Computed values

tetragonal Ta4Ru5 (I4/mmm) by MS-PBEl -> electronic density of states near the Fermi level (within about 0.2 eV) 0.816 states/eV per atom
cubic Ru2NiAl (Fm-3m), under biaxial strain of +1% in the (001) plane, other dimensions fixed by optPBE-vdW -> electronic density of states near the Fermi level (within about 0.2 eV) 1.223 states/eV per atom, avg. Fermi velocity vF 2.559 10⁵ m/s, energy relative to the unstrained structure 3.483 meV atom⁻¹, ⟨σ∥⟩ (tension positive) 4.369 GPa
cubic USi3 (uranium trisilicide) (Pm-3m) by LDA+SOC -> electronic density of states near the Fermi level (within about 0.2 eV) 0.871 states/eV per atom, avg. Fermi velocity vF 3.756 10⁵ m/s
tetragonal ZrNi2Cu (I4/mmm), same cell size and shape as ZrPd2Cu by MS0 -> electronic density of states near the Fermi level (within about 0.2 eV) 0.458 states/eV per atom, avg. Fermi velocity vF 4.238 10⁵ m/s, maximum spin magnetic moment on a single atom 0.000 μB
monoclinic RuNb3 (P21/m) by r2SCAN+rVV10 -> electronic density of states near the Fermi level (within about 0.2 eV) 0.619 states/eV per atom
orthorhombic Sc3HfCo4 (Pmmm), -1.5% (001) biaxial strain by PBEsol -> electronic density of states near the Fermi level (within about 0.2 eV) 0.563 states/eV per atom, spin polarization P close to the Fermi level 25.38 %, maximum spin magnetic moment on a single atom 0.434 μB, energy relative to the unstrained structure 5.384 meV atom⁻¹, ⟨σ∥⟩ (tension positive) -3.548 GPa
A15 V3Ir (Pm-3n), -2.4% (110) biaxial strain by r²SCAN (remark: doubtful) -> electronic density of states near the Fermi level (within about 0.2 eV) 0.620 states/eV per atom
rhombohedral MnCr2PbSe6 (R3) by BLYP -> electronic density of states near the Fermi level (within about 0.2 eV) 0.312 states/eV per atom, spin polarization P close to the Fermi level 94.64 %, maximum spin magnetic moment on a single atom 3.377 μB
MoSi2-type Ti2Pd, strained +1.5% in shear between [100] and [001] by LDA (VWN) -> electronic density of states near the Fermi level (within about 0.2 eV) 0.658 states/eV per atom, avg. Fermi velocity vF 4.047 10⁵ m/s
hexagonal BaFe2Si (P63/mmc) by PBEsol (remark: doubtful) -> electronic density of states near the Fermi level (within about 0.2 eV) 0.788 states/eV per atom
tetragonal Ti2FeIr2CuGa2 (P-4m2) by AM05 -> electronic density of states near the Fermi level (within about 0.2 eV) 0.525 states/eV per atom, spin polarization P close to the Fermi level 22.55 %, maximum spin magnetic moment on a single atom 1.074 μB
rhombohedral FeCl2F6 (R-3) by PBEsol+SOC -> electronic density of states near the Fermi level (within about 0.2 eV) 0.554 states/eV per atom, maximum spin magnetic moment on a single atom 2.240 μB, highest atom-resolved orbital moment mL in absolute value 0.112 μB